Calculated properties

SrPtCu4 (P-6m2) was studied in SevenNet-l3i5 (machine-learned potential), where its G_Hill equals 32.11 GPa, its polycrystalline Young's modulus (Hill) equals 86.11 GPa, its elastic stiffness constant C11 equals 123.0 GPa, its elastic stiffness constant C12 equals 65.46 GPa, its elastic stiffness constant C13 equals 72.00 GPa and its elastic stiffness constant C33 equals 151.4 GPa.
Mg4IrNiIn2 (P-6m2) was studied in DFT (PBEsol), where its bulk modulus B equals 82 GPa.